Calculated properties

r²SCAN run on hexagonal ZrB2 (P6/mmm), Sn diffusing interstitially (remark: not checked against measurements; may not be converged with the cell's size; a lower path may be missing) finished: highest saddle-point energy along the Sn diffusion path relative to bulk Sn = 15.59 eV
r²SCAN run on cubic Ta (Im-3m), Li diffusing interstitially (remark: not checked against measurements) finished: highest saddle-point energy along the Li diffusion path relative to bulk Li = 3.98 eV
optB86b-vdW on r²SCAN geometries run on hexagonal TiB2 (P6/mmm), In diffusing interstitially (remark: not checked against measurements; may not be converged with the cell's size) finished: highest saddle-point energy along the In diffusion path relative to bulk In = 16.76 eV
RPBE on r²SCAN geometries run on hexagonal TaN (P-62m), Rh diffusing interstitially (remark: not checked against measurements; may not be converged with the cell's size) finished: highest saddle-point energy along the Rh diffusion path relative to bulk Rh = 9.29 eV
optB86b-vdW on r²SCAN geometries run on tetragonal MoSi2 (I4/mmm), Pd diffusing interstitially (remark: not checked against measurements; may not be converged with the cell's size) finished: highest saddle-point energy along the Pd diffusion path relative to bulk Pd = 6.71 eV
PBEsol on r²SCAN geometries run on tetragonal WSi2 (I4/mmm), Pd diffusing interstitially (remark: not checked against measurements; may not be converged with the cell's size) finished: highest saddle-point energy along the Pd diffusion path relative to bulk Pd = 7.57 eV
r²SCAN run on hexagonal Hf (P63/mmc), Ir diffusing interstitially (remark: not checked against measurements; a lower path may be missing) finished: highest saddle-point energy along the Ir diffusion path relative to bulk Ir = 1.12 eV